WNaO2N (No. 99) by DFT (r2SCAN) => V/N 13 Å³ per atom